Calculated properties

- Hf2Zr2SnS10 (space group P-3m1, trigonal): PBEsol (remark: doubtful: it includes the strain energy of another functional's geometry) formation energy per atom -1.42 eV atom⁻¹
- Sr2ZrSnO6 (space group Fm-3m, cubic): PBEsol formation energy per atom -2.86 eV atom⁻¹
- W3TaSi8 (space group Immm): PET-OMat-S (machine-learned potential) formation energy per atom -0.34 eV atom⁻¹
- Ca2SbTaO6 (space group I4/m, tetragonal): PBEsol formation energy per atom -2.49 eV atom⁻¹
- CoNiAl2 (space group P2/m, monoclinic): PET-OMat-S (machine-learned potential) formation energy per atom -0.62 eV atom⁻¹
- ordered Ta0.5Nb0.5N (space group P-6m2, hexagonal): r2SCAN (remark: doubtful: it includes the strain energy of another functional's geometry) formation energy per atom -1.33 eV atom⁻¹
- willemite-II silicon nitride (space group I-43d, cubic): LDA (remark: doubtful: it includes the strain energy of another functional's geometry) formation energy per atom -1.44 eV atom⁻¹; vs experimental value: Si3N4 (β, P63): formation enthalpy = -852 kJ/mol
- PrPd2Sb2 (space group I4/mmm, tetragonal): r2SCAN (remark: doubtful: it includes the strain energy of another functional's geometry) formation energy per atom -0.90 eV atom⁻¹
- WSeTe (space group R3m, rhombohedral): PBEsol (remark: doubtful: it includes the strain energy of another functional's geometry) formation energy per atom -0.22 eV atom⁻¹
- ZrTaC2 (space group P-3m1, trigonal): PET-OMat-S (machine-learned potential) formation energy per atom -0.79 eV atom⁻¹
- CaFe2HfO6 (space group R32, rhombohedral): PBE (remark: doubtful: it includes the strain energy of another functional's geometry) formation energy per atom -2.14 eV atom⁻¹
- ZrSiN2O (space group Cc, monoclinic): MACE-MPA-0 (machine-learned potential) formation energy per atom -1.77 eV atom⁻¹
- BaMgSe2 (space group R-3m, rhombohedral): PBEsol formation energy per atom -1.56 eV atom⁻¹
- Mn3Co9Si (space group P63/mmc): PBE formation energy per atom 0.10 eV atom⁻¹
- SnO2 (tin dioxide) (space group P6222, hexagonal): rSCAN (remark: doubtful: it includes the strain energy of another functional's geometry) formation energy per atom -1.40 eV atom⁻¹; vs experimental value: SnO2 (P42/mnm): formation enthalpy = -138 kcal/mol (298 K)
- PbCd2S3 (space group Imm2, orthorhombic): PBEsol formation energy per atom -0.51 eV atom⁻¹